Simulation summary

MS0 predicts that a neutral Cr vacancy (V_Cr) (site 1 of 2) in Sn2Cr3Se8 [#12] (supercell of 26 atoms) has a DOS within ~0.4 eV of E_F of 0.354 states/eV per atom, a spin polarization P close to the Fermi level of 29.51 %, a net spin magnetization integrated over the cell of 13.98 μB and a largest single-site spin moment (m_max) of 3.044 μB. r²SCAN gives a neutral Ag vacancy (V_Ag) (next to 7 Ag, 2 Au and 2 Zn) in Au3Ag7Zn [#143] (supercell of 33 atoms) a DOS within ~0.4 eV of E_F of 0.252 states/eV per atom.